Calculated properties

aqueous [Co(HO2)2(H2O)3], trigonal bipyramidal, quartet, ligand bound by 2 O, protonated at O ×2; ligand, in any protonation state: peroxide by ωB97M-V/SMD//B3LYP-D4 with no outer waters -> WBI between Co and the ligand's donor O 0.35, smallest WBI between Co and a coordinated water molecule 0.13, Co–H₂O Wiberg bond order (highest value) 0.17